Calculated properties

| Crystal | Symmetry | System | Method | Remark | Result |
|---|---|---|---|---|---|
| 4H-SiC | P63mc | Cd on C's site, 4H polytype, hexagonal (h) C site, neutral, 2 unpaired electrons, averaged over directions | HSE06 (partly with r2SCAN force constants) + T-matrix and Boltzmann transport | the same calculation in r2SCAN missed its lab check; leaves out scattering by the defect's spin or reorientation; from a small supercell, whose images affect the defect strongly | 300 K lattice thermal conductivity at a defect density of 1E17 cm-3 467 W/mK; κ_lat(300 K) at a defect concentration of 1×10¹⁸ cm⁻³ 439 W/mK; phonon contribution to the thermal conductivity at 300 K with 1 × 10¹⁹ defects per cm³ 313 W/mK; lattice contribution to the thermal conductivity at 300 K with 1 × 10²⁰ defects per cm³ 124 W/mK |
| wurtzite ZnO | P63mc | V on Zn's site, charge +1, 2 unpaired electrons, no free-carrier scattering, 1e20 defects/cm³ | HSE06 (partly with r2SCAN force constants) + T-matrix and Boltzmann transport | the same calculation in r2SCAN missed its lab check on dopants that give free carriers; the defect's scattering is probably a little low; leaves out scattering by the defect's spin or reorientation | κL (⊥ c, 300 K) 49.5 W/mK; κL ∥ c at 300 K 49.8 W/mK |
| beta-Si3N4 | - | Zn interstitial, neutral charge state, defect density 1×10²⁰ cm⁻³ | HSE06 (partly with r2SCAN force constants) + T-matrix and Boltzmann transport | the same calculation in r2SCAN missed its lab check; this method makes the pure crystal's conductivity far too high; rough, as an atom is too loosely held to be harmonic | κL (⊥ c, 300 K) 83.5 W/mK; κL ∥ c at 300 K 183 W/mK |
| GaN | - | Pd substituting for Ga, charge q = 0, 2S = 3, n_def = 1×10²⁰ cm⁻³, direction-averaged | HSE06 (partly with r2SCAN force constants) + T-matrix and Boltzmann transport | the same calculation in r2SCAN missed its lab check; leaves out scattering by the defect's spin or reorientation | lattice thermal conductivity κL at 300 K in the mass-only approximation for defect scattering 185 W/mK; lattice thermal conductivity at 300 K with defect scattering from force-constant changes only 159 W/mK |
| AlN | - | Pt substituting for Al, q = +1, S = 2/2, without phonon–carrier scattering, n_def = 1×10²⁰ cm⁻³ | HSE06 (partly with r2SCAN force constants) + T-matrix and Boltzmann transport | the same calculation in r2SCAN missed its lab check on dopants that give free carriers; the defect's scattering is probably a little low; leaves out scattering by the defect's spin or reorientation | κL (⊥ c, 300 K) 102 W/mK; κL ∥ c at 300 K 109 W/mK |
| zinc-blende GeSi | F-43m | O on Ge's site, ordered model, charge -1, 1 unpaired electron, O relaxed off the site, like an interstitial beside a vacancy, no free-carrier scattering, 1e20 defects/cm³ | HSE06 (partly with r2SCAN force constants) + T-matrix and Boltzmann transport | the same calculation in r2SCAN missed its lab check on dopants that give free carriers; leaves out scattering by the defect's spin or reorientation; from a small supercell, whose images affect the defect strongly; the real, disordered material conducts heat much less well | lattice thermal conductivity κL at 300 K for a boundary mean free path of 20 nm 6.68 W/mK; lattice thermal conductivity κL at 300 K for a boundary mean free path of 100 nm 11.6 W/mK; lattice thermal conductivity κL at 300 K for a boundary mean free path of 1000 nm 18.3 W/mK |
| α-Ga2O3 | R-3c, No. 167 | C substituting for O, charge state -1, 1 unpaired electron, free-carrier scattering neglected, defect concentration 1×10²⁰ cm⁻³, directionally averaged | HSE06 (partly with r2SCAN force constants) + T-matrix and Boltzmann transport | the same calculation in r2SCAN missed its lab check on dopants that give free carriers; leaves out scattering by the defect's spin or reorientation; the change in the bonds probably reaches beyond the atoms calculated | lattice thermal conductivity κL at 300 K in the mass-only approximation for defect scattering 14.7 W/mK |
| InN | - | O interstitial, defect charge +1, spin moment 1 μB, 1×10²⁰ defects per cm³, phonon-electron scattering not included | r2SCAN + T-matrix and Boltzmann transport | this method missed its lab check on dopants that give free carriers; the defect's scattering is probably a little low; leaves out scattering by the defect's spin or reorientation; rough, as an atom is too loosely held to be harmonic | κL (⊥ c, 300 K) 54.4 W/mK; κL ∥ c at 300 K 57.1 W/mK |
| C | Fd-3m | Cr on C's site, charge +1, 1 unpaired electron, no free-carrier scattering | r2SCAN + T-matrix and Boltzmann transport | this method missed its lab check on dopants that give free carriers; leaves out scattering by the defect's spin or reorientation; rough, as its electronic state depends on the k-points; sensitive to a small gap between the defect's levels | 300 K lattice thermal conductivity at a defect density of 1E17 cm-3 2310 W/mK; κ_lat(300 K) at a defect concentration of 1×10¹⁸ cm⁻³ 2110 W/mK; phonon contribution to the thermal conductivity at 300 K with 1 × 10¹⁹ defects per cm³ 1370 W/mK; lattice contribution to the thermal conductivity at 300 K with 1 × 10²⁰ defects per cm³ 469 W/mK |